Simulation summary

At the r2SCAN meta-GGA level, Ca2Pd6As2P3 (space group I4/mmm) shows a volume per atom of 17.1 A^3/atom.
At the r2SCAN+U shifted to the HSE06 gap level, ZnVAs2O7 (space group P21/c) shows a direct optical absorption onset E_onset at 1 μm⁻¹ of 3.68 eV, a calculated excess of the optical onset over the energy gap of 0.09 eV, a direct optical absorption onset E_onset at 10 μm⁻¹ of 5.15 eV, a direct absorption coefficient at 589 nm of 0.00 per μm and an ideal solar cell efficiency for a 0.5 μm thick absorber with direct absorption only of 0.6 %.
At the r2SCAN shifted to the HSE06 gap level, Ac2 Hf3 K2 O10 (space group I4/mmm, #139) shows a refractive index for 589 nm light polarised normal to the c axis of 1.93 and a refractive index nc at 589 nm of 1.97.
According to r2SCAN meta-GGA, Co1 Li1 Sb1 Sc1 (space group F-43m, #216) has a Sb 5p orbital occupancy per atom of 4.0 and an antimony 5p band centre (filled states only, valence band top at zero) of -3.82 eV.
At the r2SCAN meta-GGA level, F8 Hg1 Na2 Tl1 (space group P-1, #2) shows a density of states effective mass for electrons of 25 m_0, a 300 K effective density of conduction-band states NC of 3.1e+21 cm^-3, an energy of the next same-spin conduction band above the lowest conduction band of 2.02 eV, a hole DOS effective mass of 21 m_0, an effective density of states at the valence band edge at 300 K of 2.4e+21 cm^-3 and an E(VB) − E(VB−1) in the spin channel of the valence-band maximum of 0.45 eV.
At the r2SCAN+rVV10 level, TlIn2GaCl4 (space group P2/m) shows a closest Ga–Cl contact distance of 3.05 Å, a closest In–Cl contact distance of 3.12 Å and a closest Tl–Cl contact distance of 3.14 Å.
At the r2SCAN meta-GGA level, C1 Si1 Ta2 (space group P63/mmc, #194) shows a closest Ta–C contact distance of 2.20 Å and a closest Ta–Si contact distance of 2.64 Å.
At the r2SCAN+rVV10 level, Ca2Sn2S5 (space group Cmc21) shows an electron effective mass along the a axis of 0.22 m_0, an electron effective mass me* along the c direction of 0.79 m_0 and an effective mass of electrons along the crystallographic b axis of 12 m_0.
According to HSE06 hybrid DFT, Li3 S6 Tb1 Y2 (space group C2/m, #12) (remark: 4f levels left out) has a calculated bandgap energy of 2.87 eV.
According to r2SCAN meta-GGA, Co2IrPt3 (space group Cmmm) has a ⟨V_Bader⟩(Co) of 10.0 Å^3, a ⟨V_Bader⟩(Ir) of 15.1 Å^3 and a ⟨V_Bader⟩(Pt) of 16.1 Å^3.
According to r2SCAN meta-GGA, Co1 Ir5 (space group Amm2, #38) has a formation energy of 0.06 eV atom⁻¹.
According to r2SCAN meta-GGA, Al1 Ba1 Ga2 (space group Pnma, #62) has a barium 5d density of states at the Fermi energy per eV per barium atom of 0.48, a gallium 4s density of states at the Fermi energy per eV per gallium atom of 0.030, a gallium 4p density of states at the Fermi energy per eV per gallium atom of 0.34 and an aluminum 3p density of states at the Fermi energy per eV per aluminum atom of 0.16.
According to r2SCAN+rVV10, C16H12FeN8 (space group C2/c) has an electron effective mass m* of 15.00 m_0.
At the r2SCAN meta-GGA level, Br1 O4 Y3 (space group Cmcm, #63) shows a density of states effective mass for electrons of 0.50 m_0, a 300 K effective density of conduction-band states NC of 8.9e+18 cm^-3, a ΔE to next CB of 0.43 eV, a hole effective mass of 2.4 m_0, a hole DOS effective mass of 2.3 m_0 and an effective density of states at the valence band edge at 300 K of 9e+19 cm^-3.
At the r2SCAN meta-GGA level, Ga2 Ir2 Y1 (space group I4/mmm, #139) shows a spectral width of the indefinite-permittivity range of 0.00 eV and an absorptive part ε2 of the interband dielectric function averaged from 800 to 2500 nm of 28.
At the r2SCAN meta-GGA level, K3 O9 Sc1 U2 (space group P-3m1, #164) shows a mh (∥ ab) of 2.2 m_0 and a hole mass parallel to the c-axis of 1.4 m_0.
At the r2SCAN meta-GGA level, Bi1 Fe1 I1 O6 (space group P-31c, #163) shows a ⟨V_Bader⟩(Bi) of 18.1 Å^3, a ⟨V_Bader⟩(Fe) of 7.9 Å^3, a ⟨V_Bader⟩(I) of 10.4 Å^3 and a ⟨V_Bader⟩(O) of 13.9 Å^3.
According to r2SCAN meta-GGA, Mn2 Na2 Se6 V1 (space group C2/m, #12) has a Drude plasma frequency of 0.64 eV, a square root of the mean-square Fermi velocity of 1.66 ×10⁵ m/s, a ρ0λ product of 234 ×10⁻¹⁶ Ω m², a lowest Drude plasma frequency of 0.16 eV, a maximum Drude plasma frequency of 0.87 eV and a ρλ product along the best axis of 137 ×10⁻¹⁶ Ω m².
At the r2SCAN meta-GGA level, Ba2 O6 Re1 Tl1 (space group R-3, #148) shows an electron effective mass m* of 1.10 m_0.
At the r2SCAN meta-GGA level, Au1 Nb6 Ti1 (space group Amm2, #38) shows an avg. Bader charge (Ti) of 1.02 e, an avg. Bader charge (Nb) of 0.09 e and an avg. Bader charge (Au) of -1.55 e.
At the r2SCAN+rVV10 level, C18H20N2O6S2 (space group C2, #5) shows a formation energy of -0.26 eV atom⁻¹.
According to r2SCAN meta-GGA, Au12Zn3In (space group P4/mmm) has a Drude plasma frequency of 7.19 eV, a square root of the mean-square Fermi velocity of 10.4 ×10⁵ m/s, a ρ0λ product of 10.4 ×10⁻¹⁶ Ω m², a lowest Drude plasma frequency of 6.53 eV, a maximum Drude plasma frequency of 7.49 eV and a ρλ product along the best axis of 9.75 ×10⁻¹⁶ Ω m².
At the HSE06 hybrid DFT level, Ag1 Hf1 Rb1 S3 (space group P21/m, #11) shows a calculated Eg (direct) of 1.90 eV, a calculated band gap in the presence of spin-orbit coupling of 1.84 eV and a calculated lowest direct energy gap with spin–orbit effects of 1.90 eV.
At the r2SCAN meta-GGA level, Ba1 F6 La1 (space group P-1, #2) shows a volume per atom of 15.9 A^3/atom.